Ta4VW (space group Pmma) | DFT-LDA (remark: doubtful: it includes the strain energy of another functional's geometry) | relative energy vs. Pmmm ordering -3.760 meV atom⁻¹
In<sub>2</sub>PdNi (space group Pmm2) | optB86b-vdW (remark: doubtful: it includes the strain energy of another functional's geometry) | relative energy vs. Pmmm ordering 2.155 meV atom⁻¹